orthorhombic Sc2Zr3Zn3 [Immm] by DFT-r2SCAN → calculated band gap 0.0 eV
rhombohedral AuSn2Bi [R3m] by r2SCAN+rVV10 → perceptual lightness L* 89, a* 1, b* value 2, C*_ab 3